Computed values

(001)-oriented CsF2 surface in I4/mmm, d_slab = 7.1 Å; GGA-PBEsol; surface energy: 0.28 J/m2
(100)-oriented Co2Pd6Ni surface in Fmmm, d_slab = 3.8 Å; GGA-PBEsol; surface energy: 2.06 J/m2